Compound, Symmetry, Theory, Modulus of rigidity [GPa], Modulus of elasticity [GPa]
thorium monosilicide, Fm-3m, r²SCAN+rVV10, 46, 117
Sc7Te10, P21/m, r²SCAN+rVV10, 25, 61
MgCdTe2, R32, r²SCAN+rVV10, 7, 19
Ac3BaCu2N4, Amm2, DFT-r2SCAN, 45, 117
ScTaO4, C2/m, DFT-r2SCAN, 58, 157
LiO30Ti12Zn5, Cm, DFT-r2SCAN, 63, 167
B20 GeRu, -, DFT-r2SCAN, 90, 232
Cs2InBTe5, P1, r²SCAN+rVV10, 7, 17
Ag2BeSe4Si, I-4, r²SCAN+rVV10, 15, 42
MoTaTe4, Pmma, r²SCAN+D4, 25, 61
C4NTi5, R-3m, DFT-r2SCAN, 206, 492
Li3N5W2, Cmc21, r²SCAN+rVV10, 39, 100
AgAu2NbTe4, P-42m, r²SCAN+rVV10, 16, 40
N2Ti3, C2/m, DFT-r2SCAN, 106, 273
GdO28Si8Y7, P1, DFT-r2SCAN, 62, 158
In3O16P4Sc, P-4m2, DFT-r2SCAN, 72, 188
NaPaSb2, R-3m, r²SCAN+rVV10, 19, 48
ScZr2C2O2, R-3m, DFT-r2SCAN, 91, 237
NaAlSe2, I4/mcm, DFT-r2SCAN, 12, 32
Hf4Ta4GeSi8As3SeS3, Cm, DFT-r2SCAN, 95, 232
N3Sc2Ti, C2/m, DFT-r2SCAN, 185, 441
B2Mn2Pt, Cmmm, DFT-r2SCAN, 120, 296
Mg3N6Sb2Zn, P21, r²SCAN+rVV10, 65, 167
Zr3GeO8, I-42m, DFT-r2SCAN, 64, 175